Computed values

Formula & System & observed & Theory & Remark & Result \\
\hline
C (0001) (P6$_{3}$/mmc)/CrN (100) (Fm$\bar{3}$m) & - & - & r²SCAN+rVV10 with HSE06 band edges & this method failed a lab check: a barrier's change between two metals on one substrate & electron barrier 0.44 eV; hole barrier 1.18 eV \\
Ac (110) (Fm$\bar{3}$m)/PaCl$_{5}$ (110) (C2/c) & - & - & r²SCAN+rVV10 with HSE06 band edges & this method failed a lab check: a barrier's change between two metals on one substrate & electron barrier 0.43 eV; hole barrier 3.07 eV \\
RhBi2 on Si(001) & - & - & r²SCAN with HSE06 band edges & this method failed its lab check & electron barrier 0.66 eV; hole barrier 0.46 eV \\
interface between WSi$_{2}$ and CdS (10$\bar{1}$0) & - & - & r²SCAN with HSE06 band edges & this method failed a lab check: a barrier's change between two contacts on one III–V crystal; this method failed a lab check: a barrier's change between two nitrides or other such compounds on Si or Ge & electron barrier 0.20 eV; hole barrier 1.96 eV \\
AgMg (110) deposited on wurtzite-structured AlN (10$\bar{1}$0) & - & - & r²SCAN+rVV10 with HSE06 band edges & - & electron barrier 3.01 eV \\
a-Mg$_{0.6}$B$_{0.4}$O$_{1.2}$/Si & - & - & r²SCAN with hybrid band edges & a learned potential made the glass; this method failed its lab check & electron barrier 1.931 eV; hole barrier 4.452 eV \\
Ti3SiC2 on GaN(000-1) & - & Ti3SiC2 on GaN: Schottky barrier for holes = 0.7 eV (p-type; sputtered Ti-Si-C film annealed at 1073 K to form Ti3SiC2, current-voltage) & r²SCAN with HSE06 band edges & this method failed its lab check & electron barrier 0.28 eV; hole barrier 2.87 eV \\
interface between YGa$_{6}$ and GaN (0001) & - & - & r²SCAN with HSE06 band edges & this method failed its lab check & electron barrier 0.80 eV; hole barrier 2.35 eV \\
interface between Pd$_{2}$As and ZnO (10$\bar{1}$0) & - & - & r²SCAN with HSE06 band edges & this method failed its lab check & electron barrier 0.25 eV; hole barrier 2.25 eV \\
ErH2 on CdTe(001) & - & - & r²SCAN with HSE06 band edges & this method failed its lab check; 4f levels left out & electron barrier -0.18 eV; hole barrier 1.42 eV \\
NbIr$_{3}$ (111) (Pm$\bar{3}$m)/WSe$_{2}$ (0001) (P6$_{3}$/mmc) & - & - & r²SCAN+rVV10 with HSE06 band edges & this method failed a lab check: a barrier's change between two metals on one substrate & electron barrier 0.48 eV; hole barrier 0.94 eV \\
ML MoSe$_{2}$ in contact with Ti (10$\bar{1}$0) & - & - & r²SCAN+rVV10 with HSE06 band edges & the sheet didn't stay whole; this method failed a lab check: a barrier's change between two contacts, against spectra & electron barrier 0.92 eV; hole barrier 0.885 eV \\
NiB (010) (Cmcm)/CdSe (110) (F$\bar{4}$3m) & - & - & r²SCAN+rVV10 with HSE06 band edges & this method failed a lab check: a barrier's change between two metals on one substrate & electron barrier 0.33 eV; hole barrier 1.06 eV \\
Ti2Pd3 on InGaAs2(110) & - & - & r²SCAN with HSE06 band edges & this method failed its lab check & electron barrier -0.07 eV; hole barrier 0.59 eV \\
interface between NbN and Cd$_{2}$SeTe (110) & - & - & r²SCAN with HSE06 band edges & this method failed a lab check: a barrier's change between two contacts on one III–V crystal; this method failed a lab check: a barrier's change between two nitrides or other such compounds on Si or Ge & electron barrier -0.02 eV; hole barrier 1.11 eV \\
interface between Pt$_{2}$Si and Ge (111) & - & - & r²SCAN with HSE06 band edges & - & electron barrier 0.83 eV; hole barrier -0.18 eV \\
Na (110) deposited on wurtzite-structured GaN (11$\bar{2}$0) & - & - & r²SCAN+rVV10 with HSE06 band edges & - & electron barrier 0.73 eV \\
interface between ScZn and GaAs (110) & - & - & r²SCAN with HSE06 band edges & this method failed its lab check & electron barrier 0.37 eV; hole barrier 0.85 eV \\
interface between Pd$_{5}$In$_{3}$ and 4H-SiC (0001) & - & - & r²SCAN with HSE06 band edges & this method failed its lab check & electron barrier 1.59 eV; hole barrier 1.54 eV \\
Ta$_{2}$B (101) (I4/mcm)/CuSbS$_{2}$ (001) (Pnma) & - & - & r²SCAN+rVV10 with HSE06 band edges & this method failed a lab check: a barrier's change between two metals on one substrate & electron barrier 0.59 eV; hole barrier 1.05 eV \\
monolayer SnS2 on Nb(100) & - & - & r²SCAN+rVV10 with HSE06 band edges & the sheet didn't stay whole; this method failed a lab check: a barrier's change between two contacts, against spectra & electron barrier 0.311 eV; hole barrier 2.153 eV \\
Pm-3m ZrRh3(100) on P42/nmc HfO2(001) & - & - & r²SCAN+rVV10 with HSE06 band edges & this method failed a lab check: a barrier's change between two metals on one substrate & electron barrier 1.26 eV; hole barrier 5.05 eV \\
a-Ga$_{0.6}$Zr$_{0.4}$O$_{1.7}$/Si & - & - & r²SCAN with hybrid band edges & a learned potential made the glass; this method failed its lab check & electron barrier -0.024 eV; hole barrier 4.195 eV \\
PtIn$_{2}$ (110) (Fm$\bar{3}$m)/GaSb (110) (F$\bar{4}$3m) & - & - & r²SCAN+rVV10 with HSE06 band edges & this method failed a lab check: a barrier's change between two metals on one substrate & electron barrier 0.45 eV; hole barrier 0.17 eV \\
Ti$_{3}$Al (0001) (P6$_{3}$/mmc)/LaYO$_{3}$ (110) (Pnma) & - & - & r²SCAN+rVV10 with HSE06 band edges & this method failed a lab check: a barrier's change between two metals on one substrate & electron barrier 1.84 eV; hole barrier 4.52 eV \\
interface between PtIn$_{2}$ and β-Ga$_{2}$O$_{3}$ (001) & - & - & r²SCAN with HSE06 band edges & this method failed its lab check & electron barrier 1.31 eV; hole barrier 2.87 eV \\
amorphous Ti0.7Mg0.3O1.7 on 4H-SiC & - & - & r²SCAN with hybrid band edges & a learned potential made the glass; this method failed a lab check: barrier for electrons & electron barrier -0.212 eV \\
interface between Pt$_{7}$Cu and SiGe (110) & - & - & r²SCAN with HSE06 band edges & this method failed its lab check & electron barrier 0.82 eV; hole barrier 0.21 eV \\
ML phosphorene in contact with Tl (10$\bar{1}$0) & - & - & r²SCAN+rVV10 with HSE06 band edges & this method failed a lab check: a barrier's change between two contacts, against spectra & electron barrier 0.307 eV; hole barrier 1.211 eV \\
interface between Eu and AlGaSb$_{2}$ (001) & - & - & r²SCAN with HSE06 band edges & this method failed a lab check: a barrier's change between two contacts on one III–V crystal; this method failed a lab check: a barrier's change between two nitrides or other such compounds on Si or Ge & electron barrier -0.01 eV; hole barrier 0.86 eV \\
interstitial Cl at the C49-TiSi$_{2}$(131)/Si(111) interface & 1.3·10¹⁴ at./cm² & - & hybrid DFT (HSE06) & another sort of site lies lower; a lone dopant may differ; an idealized interface; the same calculation in r2SCAN failed its lab check & electron barrier 0.42 eV; hole barrier 0.73 eV \\
NiAl (110) deposited on Ga$_{2}$O$_{3}$ (11$\bar{2}$0) (corundum type) & - & - & r²SCAN+rVV10 with HSE06 band edges & - & electron barrier 0.73 eV \\